Task: estimate the PBE0-1/3 result for InAl₃Te₄ in P6₃mc.
Answer: theoretical widest band gap in the vicinity of the Fermi level 2.418 eV and theoretical gap between the highest occupied and lowest unoccupied levels 2.418 eV

Q: What does GGA-PBEsol give for Zr₃InC in C2/m?
A: The D(E) averaged from about 0.2 eV below to about 0.2 eV above EF is 0.472 states/eV per atom, the Voigt–Reuss–Hill shear modulus is 64.34 GPa, the isotropic Young's modulus in the Voigt–Reuss–Hill (VRH) scheme is 164.4 GPa, the νH is 0.278, the speed of sound (longitudinal, polycrystalline) is 5.418 km/s and the transverse acoustic velocity vT in polycrystalline form is 3.006 km/s.

Q: What does LDA give for YScAl4 in F-43m?
A: The D(E) averaged from about 0.4 eV below to about 0.4 eV above EF is 0.564 states/eV per atom.

Q: What does MS1 give for a (110) slab of Ti₃Rh₂Pd in P4/mmm (4.1 Å thick)?
A: The D(E) averaged from about 0.2 eV below to about 0.2 eV above EF is 1.079 states/eV per atom.

Task: estimate the r2SCAN+D3(BJ) result for Sn substituting for Sb (site 2 of 2) in SbS2 in C2/m (1 in 12).
Answer: substitutional energy 0.24 eV

Q: What does GGA-PBEsol give for LaNiIn in P-62m?
A: The cell volume per atom is 21.5 Å³/atom.

Task: estimate the HSE06 result for substitutional erbium on the tantalum site (ErTa) in Ta₂Si in I4/mcm (sublattice concentration 1/16).
Answer: D(E) averaged from about 0.4 eV below to about 0.4 eV above EF 0.444 states/eV per atom, spin polarisation of the electronic states near the Fermi level 0.32 %, net magnetic moment of the simulation cell (spin only) 3.094 μB and largest atomic spin magnetic moment 3.030 μB

Q: What does r²SCAN give for a neutral Fe-on-Zn antisite in TiFe4Zn in F-43m (24-atom cell) (remark: doubtful)?
A: The D(E) averaged from about 0.4 eV below to about 0.4 eV above EF is 0.652 states/eV per atom, the spin polarisation of the electronic states near the Fermi level is -39.08 %, the net magnetic moment of the simulation cell (spin only) is 34.16 μB and the largest atomic spin magnetic moment is 3.076 μB.

Q: What does r2SCAN+SOC give for substitutional tungsten on the hafnium site (WHf) in Hf₂AsP in R3̄m (sublattice concentration 1/32)?
A: The D(E) averaged from about 0.4 eV below to about 0.4 eV above EF is 0.377 states/eV per atom.

Task: estimate the r2SCAN+rVV10 result for substitutional platinum on the copper site (PtCu) in Au₃Cu₂ in I4/mmm (sublattice concentration 1/10).
Answer: D(E) averaged from about 0.4 eV below to about 0.4 eV above EF 0.271 states/eV per atom

Task: estimate the r²SCAN result for substitutional sodium on the tin site (NaSn) in LiNbO3-type ZnSnO₃ (sublattice concentration 1/8).
Answer: unit-cell parameter a 5.266 Å, c-axis length 14.10 Å, ⟨d⟩ from the doped site to its 6 NNs 2.264 Å and volume change per atom 0.401 %

Q: What does mBEEF give for substitutional gold on the niobium site (AuNb) in 211 MAX phase Nb₂AlC (sublattice concentration 1/16)?
A: The D(E) averaged from about 0.4 eV below to about 0.4 eV above EF is 0.371 states/eV per atom.

Q: What does HSE06 give for a (112̄0) slab of ZnInPS in R3m (12.0 Å thick)?
A: The theoretical smallest valence-to-conduction band gap at the same k-point is 2.308 eV.

Task: estimate the r²SCAN result for a (001) slab of Ir₂NiO₆ in P4₂/mnm (4.6 Å thick) (remark: doubtful).
Answer: work function φ 5.28 eV

Task: estimate the HSE06 result for a (100) slab of GaAl₂BN₄ in I4̄ (8.5 Å thick) (remark: doubtful: a missing or small moment may come from starting with too little spin, or none).
Answer: theoretical Eg 0.47 eV

Task: estimate the HSE06 result for neutral gallium on the zinc site (GaZn) in ZnGa₂S₂Te₂ in P1 (35-atom supercell, referenced to the pure elements) (remark: doubtful: it includes the strain energy of another functional's geometry).
Answer: ΔEf 1.71 eV

Task: estimate the r²SCAN result for a neutral iron-site vacancy (VFe) in Fe₂Pt₃Ni₃ in I4₁22 (32-atom supercell, referenced to the pure elements).
Answer: ΔEf 1.52 eV

Q: What does r2SCAN+D4 give for a neutral Mg vacancy (next to 1 S and 3 Te) in MgZn3S2Te2 in P3m1 (48-atom cell)?
A: The theoretical gap between the highest occupied and lowest unoccupied levels is 0.000 eV.

Task: estimate the r²SCAN result for a neutral copper interstitial defect (Cuᵢ) in K₂YSbS₄ in P2/m (32-atom supercell, referenced to the pure elements).
Answer: ΔEf 1.36 eV

Task: estimate the GGA-PBEsol result for the (100) surface of VCr8 in I4/mmm (12.7 Å film) (remark: doubtful: a missing or small moment may come from starting with too little spin, or none).
Answer: work function φ 4.34 eV

Q: What does LDA give for V4Al5 in I4/mmm?
A: The D(E) averaged from about 0.2 eV below to about 0.2 eV above EF is 0.660 states/eV per atom.

Q: What does GGA-PBEsol give for a (101) surface slab of BaCo₂N₂ (approximately 8 Å thick, indexed in the ordered unit cell, with Cu on the outermost Co sites)?
A: The magnetization M is 0.12 μ_B/atom.

Task: estimate the rVV10 result for a sheet of In3Ga5Se4S4 in Pm (2 layers).
Answer: cleaving energy 0.32 J/m²

Q: What does GGA-PBEsol give for the (001) surface of LaFeSi2 in Cmcm (8.0 Å film)?
A: The work function φ is 3.71 eV.